First-principles data

## amorphous InGaZnO4 of low density (5.53 g/cm³), In atom (bonded to 5 O and 1 H; to 6 O without the defect; 1.95 Å from the defect) at interstitial H (charge -1; as H on metal; nearest metals Zn at 1.8 Å, In at 1.9 Å, Ga at 2.6 Å, Zn at 2.7 Å and Ga at 3.4 Å)
r2SCAN results
remark: not checked against measurements; a learned potential made the glass; usually not the lowest form at this charge; without the cell's charged background, about 0.2 eV higher per unit of positive charge; with the core hole its sign may differ
In 1s XPS binding energy shift (initial-state approximation) referenced to the mean of all In sites in the defect-free film: -0.09 eV
In 1s BE shift (initial state only, same atom, defective minus pristine): -0.14 eV